Calculated properties

crystal & symmetry & system & functional & remark & result \\
\hline
RbGaP & C2/m, no. 12 & - & LDA & - & volume 24 Å³/atom \\
RaMgAsH & P3m1 & - & HSE06 & - & formation energy -0.9 eV/atom \\
Ag3AuHg2O8 & P-1 & - & PBEsol & doubtful: two programs disagree under PBEsol & formation energy -0.2 eV/atom \\
Cr₂OSBr₂ & Pmmn, no. 59 & at 0.5 GPa & PBE0 & - & calculated band gap 2.9 eV \\